First-principles data

Calculations on gaseous TeMe(NEt2) (name: (diethylamido)(methyl)tellurium) with B2GP-PLYP-D3(BJ)//ωB97X-D3(BJ) (remark: not checked against measurements; the ion is at best metastable) yield an AIE of 6.90 eV.